Computed values

crystal, symmetry, experiment, theory, result
Fe3Rh4Zn, "Pmmm, no. 47", -, DFT (r2SCAN), fractional change in magnetic moment per fractional change in volume 0.27; inverse volume compressibility 211 GPa
Ba2Ga2Ge2As, C2/m, -, DFT (r2SCAN), nearest-neighbour Ge–Ge distance 2.50 Å; nearest-neighbour Ga–Ge distance 2.56 Å; nearest-neighbour Ga–As distance 2.70 Å; nearest-neighbour Ba–Ga distance 3.28 Å
CaAu2ZnAl2, "P-3m1, no. 164", -, DFT (r2SCAN), magnitude of e²qQ/h at the Zn site 3.88 MHz; highest Zn NQR frequency 1.16 MHz; aluminum electric field gradient (V_zz) 2.17 ×10²¹ V/m²; aluminum electric field gradient (EFG) asymmetry parameter 0.00; magnitude of e²qQ/h at the Al site 7.69 MHz; highest Al NQR frequency 2.31 MHz
RbKTcCl6, "P-31c, no. 163", -, hybrid DFT (HSE06), calculated E_g^dir 3.42 eV
Cu2MgO3, Pmmn, "ordered moment 0.32 μB (for Cu, very low temperature)", hybrid DFT (HSE06), largest sphere-integrated Cu moment magnitude 0.70 μ_B; largest sphere-integrated O moment magnitude 0.12 μ_B
MgZn4Al2, "I4/mmm, no. 139", -, DFT (r2SCAN), ρλ along the worst axis 10.3 ×10⁻¹⁶ Ω m²
TlYGeCl6, "P312, no. 149", -, r2SCAN+rVV10, V/N 30 Å^3/atom
In4SnTe3, "I4/mcm, no. 140", -, r2SCAN+rVV10, perceptual lightness L* 85; CIE 1976 a* coordinate 1; CIELAB b* 1; C* value in CIELAB color space 1